Simulation summary

When the reaction Ge-Se + NH3 → Ge-NH2 + H-Se of one molecule with one Ge-Se bond in GeSe in non-crystalline form (at one 2.4 Å bond picked as typical, with the attacked Ge bonded to 2 Se and 2 Ge, and the leaving Se to 2 Ge at an angle of 94° to the bond, in the product) is calculated with r2SCAN+rVV10 (remark: a learned potential made the glass; other bonds change too), the Bader atomic charge Q of the attacked germanium centre is 0.68 e, the Bader charge on the leaving Se atom is -0.32 e, the Bader charge of the nitrogen from the molecule is -1.35 e and the q<sub>Bader</sub>(transferred H) is -0.06 e.